Computed values

PBE predicts that Al2 Sc1 (Fd3̄m) (constrained to the YAl₂ lattice) (remark: without LO-TO splitting) has a highest zone-center phonon frequency of 381 cm-1. r2SCAN predicts that Cd3 S2 Se2 Zn1 (Cmm2) has a lowest optical phonon at the zone centre (negative if imaginary) of 47.25 cm⁻¹, a mean electronic relative permittivity of 6.030 and a long-wavelength refractive index (mean over directions) of 2.456. RPBE predicts that a two-dimensional (2D) nanosheet of Br4 La1 Nd1 has a density of states within about 0.2 eV of the Fermi level of 0.361 states/eV per atom, a spin polarisation near the Fermi level of 67.71 % and a largest spin moment on one atom of 4.140 μB. PBEsol predicts that HfW2N3 (P-3m1) (on the lattice of HfNb2N3) has a mean distance to the nearest neighbour of 2.182 Å and a mean distance from the W site to its 6 nearest neighbours of 2.200 Å.